Task: estimate the DFT-LDA result for Na3AgO (space group Pm-3m) (-1.6% biaxial strain in the (001) plane).
Answer: lowest Γ-point phonon frequency excluding acoustic modes (imaginary reported as negative) 91.12 1/cm

Q: What does PBE0@PBE give for ordered In₀.₅Ga₀.₅S (space group P6₃mc, No. 186) (+3% biaxial strain in the (0001) plane, other dimensions held)?
A: The theoretical band gap Eg is 1.98 eV.